Simulation summary

an isolated pair of neutral Be atoms, lowest electronic state found; scalar-relativistic r2SCAN; energy spacing of the two most stable electronic configurations identified at an interatomic distance of 1.4 Å: 0.01 eV; energy spacing of the two most stable electronic configurations identified at an interatomic distance of 1.5 Å: 0.35 eV; energy spacing of the two most stable electronic configurations identified at an interatomic distance of 1.6 Å: 0.67 eV; energy spacing of the two most stable electronic configurations identified at an interatomic distance of 1.8 Å: 0.12 eV; energy spacing of the two most stable electronic configurations identified at an interatomic distance of 2 Å: 0.24 eV; energy spacing of the two most stable electronic configurations identified at an interatomic distance of 2.2 Å: 0.50 eV